DFT results

LAK on r²SCAN geometries gives an O atom (bonded to 1 In, 1 Ga and 2 Zn at 1.87 to 2.18 Å) in amorphous InGaZnO4 (cooled at 3 K/ps) (defect-free, quenched sample 1) (remark: such values missed their lab check; a learned potential made the glass) a quadrupole coupling C_Q of ¹⁷O of -2.30 MHz.